Within DFT (PBEsol), SrCa3S4 (P4/mmm) (remark: doubtful) is found to have a me* of 0.40 m_0.
Within GAM, Ca2Mg4Te3S3 (C2/m, #12) is found to have a me* of 0.46 m_0.
Al2AsSb (I-42d, #122) was studied in mTASK (remark: doubtful), where its me* equals 0.32 m_0.
potassium tellurate (K2TeO4) (I-42m, #121) was studied in DFT (LDA), where its me* equals 0.75 m_0.
BeCd4S2Te3 (R3m, #160) was studied in EV93, where its me* equals 0.16 m_0.
Cu3NbSe3Te (R3m) was studied in MGGAC, where its me* equals 1.11 m_0.
Within AM05, CsNa2Sb (Fm-3m, #225) (remark: doubtful) is found to have a me* of 0.08 m_0.
Within DFT (r2SCAN), Cs2GeCl2I2 (I4/mmm, #139) is found to have a me* of 0.29 m_0.
Rb4TeHI (I4mm, #107) was studied in PBEsol+D3(BJ), where its me* equals 0.45 m_0.
Al4AsP3 (Pmm2, #25) was studied in DFT (LDA), where its me* equals 0.30 m_0.
Rb2Cu2HfS4 (C222, #21) was studied in DFT (r2SCAN), where its me* equals 0.56 m_0.
Ba3SiO (Imma, #74) was studied in DFT (r2SCAN) (remark: doubtful: the gap is so narrow that the bands may be inverted), where its me* equals 0.20 m_0.